First-principles data

| compound | case | theory | remark | harmonic frequency ω [cm^-1] |
|---|---|---|---|---|
| α-cristobalite SiO2(101) with 4.9 single silanols per nm² | band of the C-C stretch of CH bonded to two C and Ru (the lower in wavenumber of 2 such; one mode per cell) at the reacting site before the step O-Ru(C5H5)* + H2O → O-Ru(OH)* + CpH (earlier: RuCp2 binds at O-H and loses Cp as CpH), 1.6 nm² cell | rev-vdW-DF2 | such values missed their lab check in r2SCAN+rVV10 | 1095 |